Simulation summary

crystal; symmetry; system; functional; remark; DFT-RPBE CO₂ dissociation barrier starting from the gas-phase molecule [eV]; RPBE dissociative adsorption energy of CO₂ (adjacent fragments) [eV]; RPBE transition-state energy for CO₂ dissociation [eV]
TmNb3MoS8; Cmcm; (001) surface; RPBE; on (001), nearest to Tm; 0.51; 0.39; 0.51